First-principles data

At the HSE06 ΔSCF on r²SCAN+rVV10 geometries level, a C atom (in C2H6GaO; bonded to 3 H and C) of the adsorbed product of the step O-GaEt2* + H2O → O-GaEt(OH)* + C2H6 (earlier: GaEt3 binds at O-H and loses Et as C2H6) on α-cristobalite SiO2(101) with 4.9 single silanols per nm² (coverage 0.61 per nm²) (remark: not checked against measurements; the product may have lower forms) shows a ΔBE(C 1s) vs. C bonded to 3 H and C in GaEt3(g) of -0.08 eV.